Calculated properties

compound; system; functional; remark; transition level above valence band (-1/-3) [eV]
h-boron nitride; B-H pair (B_N–H_i); r2SCAN meta-GGA; "B_N–H_i(-3) may not be converged; at or just beyond a band edge in HSE06"; 5.16